DFT results

Within r²SCAN+rVV10, Mg(0001) on a MgB2(10−11) substrate is found to have a work of separation of 1.84 J/m², a work of adhesion (at most twice the metal's surface energy) of 1.33 J/m², a contact angle of 0 degrees and a spacing of 1.93 Å.
Within r²SCAN+rVV10, Cr(110) on a rutile-type GeO2(110) substrate is found to have a spacing of 1.48 Å.
ScIr on 6H-SiC(0001) was studied in r²SCAN with HSE06 band edges (remark: this method failed its lab check), where its electron barrier equals 0.86 eV and its hole barrier equals 2.05 eV.
Within r²SCAN with hybrid band edges, Ba0.5Si0.5O1.29N0.14/GaN (remark: a learned potential made the glass; this method failed a lab check: barrier for electrons) is found to have an electron barrier of 2.433 eV.
Within r2SCAN meta-GGA, Al2O3 with a crystalline Cu3Ta overlayer (remark: a learned potential made the glass) is found to have a work function of the parted electrode of 4.278 eV and a unrelaxed work of separation of 2.311 J/m².
a film of tetragonal InGaP2(001) [zincblende (100)] on tetragonal ZnGeAs2(100), coincidence cell 3 was studied in HSE06 hybrid DFT (remark: not checked against measurements), where its valence offset (film less substrate) equals -0.44 eV and its conduction offset (film less substrate) equals 0.30 eV.
orthorhombic VB(111) deposited on orthorhombic Ca2SiO4(100) was studied in r²SCAN+rVV10 (remark: this method failed a lab check: work of separation), where its work of separation equals 1.18 J/m².
Within r²SCAN with hybrid band edges, Al2Hf2O7/Si (remark: a learned potential made the glass; this method failed its lab check) is found to have an electron barrier of 1.531 eV.
cubic GaSb(111)A deposited on rhombohedral MoS2(0001) was studied in r²SCAN+rVV10, where its work of separation equals 0.36 J/m², its shortest distance across equals 3.21 Å and its interface dipole equals -0.64 eV.
B32 LiGa(100) deposited on cubic Ca3SnO(100) was studied in r²SCAN+rVV10, where its shortest distance across equals 1.83 Å and its interface dipole equals 1.74 eV.
the interface between Hf2Si and Si(100), with La segregation was studied in r2SCAN meta-GGA, where its interface energy equals 0.77 J/m².
a film of rhombohedral NaScO2(0001) on cubic Cu3VS4(110) was studied in r²SCAN+rVV10 with HSE06 band edges, where its valence offset (film less substrate) equals -1.46 eV and its conduction offset (film less substrate) equals 2.33 eV.
Within r²SCAN with HSE06 band edges, Al2O3 with a crystalline Nb3AlN4 overlayer (remark: a learned potential made the glass; doubtful) is found to have a hole barrier of 4.019 eV.
cubic Nb3Ge(111) deposited on trigonal ZrS2(0001) was studied in r²SCAN+rVV10 (remark: this method failed a lab check: work of separation), where its work of separation equals 2.13 J/m².
Sn(100) on a N-terminated Ta2N(0001) substrate was studied in r²SCAN+rVV10, where its work of separation equals 0.93 J/m², its work of adhesion (at most twice the metal's surface energy) equals 0.93 J/m² and its spacing equals 2.03 Å.
rhombohedral Sb(0001) deposited on rhombohedral InGaZnO4(11-20) was studied in r²SCAN+rVV10, where its shortest distance across equals 2.09 Å and its interface dipole equals -0.43 eV.
Within r²SCAN+rVV10 with HSE06 band edges, 1L-MoS2 in contact with NiSi2(110) (remark: this method failed a lab check: a barrier's change between two contacts, against spectra) is found to have an electron barrier of 0.704 eV and a hole barrier of 1.374 eV.
Within r²SCAN with HSE06 band edges, IrSn2 on AlN(000-1) (remark: this method failed its lab check) is found to have an electron barrier of 3.07 eV and a hole barrier of 2.53 eV.
Within r²SCAN+rVV10, CuZn(110) on Ta-ended Ta2AlC(0001) (211 MAX structure) is found to have a work of separation of 4.30 J/m², a work of adhesion (at most twice the metal's surface energy) of 3.23 J/m², a contact angle of 0 degrees and a spacing of 2.22 Å.
Mn5Si3-type Y5Si3(0001) deposited on tetragonal MnPd(110) was studied in r²SCAN+rVV10, where its work of separation equals 2.79 J/m², its shortest distance across equals 2.43 Å and its contact potential equals -0.72 eV.
Within r²SCAN+rVV10 with HSE06 band edges, a film of tetragonal K2HgO2(001) on cubic Si(100) is found to have a valence offset (film less substrate) of 0.08 eV and a conduction offset (film less substrate) of 2.25 eV.
Within r2SCAN meta-GGA, Pt_Ti at the C49-TiSi2(010)/Si0.5Ge0.5(001) interface (1.62 x 10^14 cm^-2) (remark: another sort of site lies lower; an idealized interface; this method failed its lab check) is found to have a segregation energy (from the interior of C49-TiSi2) of -2.37 eV.
NiAl(110) on ZrO2(100) (polar orthorhombic hafnia structure) was studied in r²SCAN+rVV10 with HSE06 band edges, where its electron barrier equals 1.27 eV.
cubic K2O(111) covered by orthorhombic SrSn(010) was studied in r²SCAN+rVV10 with HSE06 band edges (remark: this method failed a lab check: a barrier's change between two metals on one substrate), where its electron barrier equals 0.30 eV and its hole barrier equals 2.92 eV.